Simulation summary

The (110) surface of Fe7Co (Fmmm) (9.9 Å film) was studied in PBEsol (remark: doubtful), where its DOS within ~0.2 eV of EF equals 1.477 states/eV per atom, its spin polarisation of the electronic states near the Fermi level equals 0.92 % and its highest spin magnetic moment among all atomic sites equals 2.128 μB. Within TM, VRuCoGa (P4mm, tetragonal) is found to have a DOS within ~0.2 eV of EF of 0.558 states/eV per atom, an average Fermi velocity of 1.966 10⁵ m/s, a spin polarisation of the electronic states near the Fermi level of 73.65 % and a highest spin magnetic moment among all atomic sites of 0.847 μB.